a-InGaZnO4 at a low density of 5.53 g/cm³, O atom (bonded to 2 Ga and 1 Zn; to 1 In, 2 Ga and 1 Zn without the defect; 3.38 Å from the defect) at interstitial H (charge -1; as H on metal; nearest metals In at 2.0 Å, In at 2.0 Å, Zn at 2.4 Å, Zn at 2.9 Å and In at 3.1 Å) | LAK on r2SCAN geometries (remark: such values missed their lab check; a learned potential made the glass; usually not the lowest form at this charge) | quadrupole coupling C_Q of ¹⁷O: 3.85 MHz